Computed values

r²SCAN run on tetragonal Ge1 Ni1 Ta4 (I422) finished: bulk modulus = 226 GPa
r²SCAN+rVV10 run on Ba2BiFeSe5 (Pnma) finished: bulk modulus = 33 GPa
r²SCAN run on orthorhombic Mg2 Ni2 Zn1 (Immm) finished: bulk modulus = 94 GPa
r²SCAN+U run on K2Co(HPO3)2·2H2O (C2/m) finished: bulk modulus = 33 GPa
r²SCAN run on Mg2RhBi (P4/mmm) finished: bulk modulus = 62 GPa
r²SCAN run on rhombohedral Au1 Rh1 Se2 (R-3m) finished: bulk modulus = 95 GPa
r²SCAN run on Ti5Ru4Zn (P4/mmm) finished: bulk modulus = 201 GPa
r²SCAN+rVV10 run on C6H18SSi2 (C2/c) finished: bulk modulus = 7 GPa
r²SCAN+rVV10 run on triclinic C9H14Br5Cu2N (P-1) finished: bulk modulus = 13 GPa
r²SCAN run on orthorhombic Au1 La1 Pt1 Y1 (Amm2) finished: bulk modulus = 89 GPa
r²SCAN run on MnPdGa2 (P4/mmm) finished: bulk modulus = 118 GPa
r²SCAN run on monoclinic Au2 Pd3 Zr2 (C2/m) finished: bulk modulus = 171 GPa
r²SCAN run on monoclinic Ba1 O8 Te1 V2 (P21/c) finished: bulk modulus = 41 GPa
r²SCAN run on tetragonal Cu1 Pt3 Zn4 (I4/mmm) finished: bulk modulus = 179 GPa
r²SCAN run on Ba7Ir6O19 (C2/m) finished: bulk modulus = 112 GPa
r²SCAN run on La2N2Se (C2/c) finished: bulk modulus = 84 GPa